1. pentatitanium trisilicide [P6₃/mcm, No. 193], hafnium diffusing by the vacancy mechanism, on Ti's site, paired with a vacancy of Ti: PBEsol on r2SCAN geometries (remark: not checked against measurements; a structure wasn't relaxed in its final electronic state) solute–vacancy binding enthalpy at 0 K (positive when the pair is bound) 0.02 eV
2. Ru2Al3 [I4/mmm], Hf migration by the vacancy mechanism, on Al's site, paired with a vacancy of Al: PBEsol on r2SCAN geometries (remark: not checked against measurements; a lower, disordered structure isn't counted) solute–vacancy binding enthalpy at 0 K (positive when the pair is bound) 0.01 eV
3. RuTi [Pm3̄m, No. 221], zirconium diffusing by the vacancy mechanism, starting from Zr on Ru's site and a vacancy of Ru, whose lowest pair has Zr moved to Ti's site: PBEsol on r2SCAN geometries (remark: not checked against measurements; a structure wasn't relaxed in its final electronic state; may not be converged with the cell's size; the host rearranges differently round the pair and the lone vacancy) solute–vacancy binding enthalpy at 0 K (positive when the pair is bound) 0.47 eV
4. rhodium aluminide [Pm3̄m, No. 221], molybdenum diffusing by the vacancy mechanism, on Rh's site, paired with a vacancy of Rh: PBEsol on r2SCAN geometries (remark: not checked against measurements) solute–vacancy binding enthalpy at 0 K (positive when the pair is bound) -0.05 eV
5. Mo₃Al [Pm3̄n, No. 223], cadmium diffusing by the vacancy mechanism, on Mo's site, paired with a vacancy of Mo: optB86b-vdW on r2SCAN geometries (remark: not checked against measurements) solute–vacancy binding enthalpy at 0 K (positive when the pair is bound) 1.56 eV
6. NbC [Fm-3m], Cd migration by the vacancy mechanism, on Nb's site, paired with a vacancy of Nb: DFT (r2SCAN) (remark: not checked against measurements) solute–vacancy binding enthalpy at 0 K (positive when the pair is bound) -0.03 eV
7. divanadium nitride [P3̄1m, No. 162], silver diffusing by the vacancy mechanism, on V's site, paired with a vacancy of V: RPBE on r2SCAN geometries (remark: not checked against measurements) solute–vacancy binding enthalpy at 0 K (positive when the pair is bound) 0.53 eV
8. dinickel silicide [Pnma, No. 62], rhenium diffusing by the vacancy mechanism, on Ni's site, paired with a vacancy of Ni, axes b < a < c: optB86b-vdW on r2SCAN geometries (remark: not checked against measurements) solute–vacancy binding enthalpy at 0 K (positive when the pair is bound) 0.12 eV
9. ditungsten carbide [P3̄1m, No. 162], palladium diffusing by the vacancy mechanism, on W's site, paired with a vacancy of W: RPBE on r2SCAN geometries (remark: not checked against measurements) solute–vacancy binding enthalpy at 0 K (positive when the pair is bound) 0.25 eV
10. V2AlC [P63/mmc], Pd migration by the vacancy mechanism, on Al's site, paired with a vacancy of Al: DFT (r2SCAN) (remark: not checked against measurements) solute–vacancy binding enthalpy at 0 K (positive when the pair is bound) -0.11 eV
11. titanium trialuminide [I4/mmm, No. 139], tungsten diffusing by the vacancy mechanism, starting from W on Al's site and a vacancy of Al, whose lowest pair has W moved to Ti's site: optB86b-vdW on r2SCAN geometries (remark: not checked against measurements; a lower, disordered structure isn't counted; the host rearranges differently round the pair and the lone vacancy) solute–vacancy binding enthalpy at 0 K (positive when the pair is bound) 0.59 eV
12. titanium diboride [P6/mmm, No. 191], indium diffusing by the vacancy mechanism, on Ti's site, paired with a vacancy of Ti: PBEsol on r2SCAN geometries (remark: not checked against measurements; may not be converged with the cell's size) solute–vacancy binding enthalpy at 0 K (positive when the pair is bound) 0.23 eV